Simulation summary

Within r2SCAN, Al incorporated on the Si sublattice where Si-terminated CoSi2(111) meets N-terminated WC-type TaN(0001) in a coincidence lattice (solute replacing the most compressed Si atom, one per 0.86 nm², 7:12 surface-cell coincidence, 10.9° rotation, strain on TaN -2.2% and -2.2%) (remark: not checked against measurements; an idealized interface, with no sites tried inside the TaN; a lower structure may exist; the clean interface may be only metastable) is found to have an E_seg relative to a substitutional site in bulk CoSi2 (negative if bound) of -0.88 eV.
Ru_Co at the Σ3 (112)[1-10] STGB in fluorite-structured CoSi2 (1.04 nm² per solute atom) was studied in PBEsol (remark: not checked against measurements), where its solute segregation energy to the energetically preferred site from a substitutional site in bulk CoSi2 (negative if bound) equals -0.95 eV.
Within r2SCAN, an atom of tungsten in place of silicon at the coincidence boundary between (0001)-oriented ruthenium and the Si-terminated (111) face of CoSi2 (substitutional Si site, distance to interface 2.5 Å, area per solute atom 0.86 nm², surface unit cell ratio 7:13, rotation angle 5.2°, Ru strain 2% and 2%) (remark: not checked against measurements; an idealized interface, with no sites tried inside the Ru) is found to have an E_seg relative to a substitutional site in bulk CoSi2 (negative if bound) of 0.21 eV.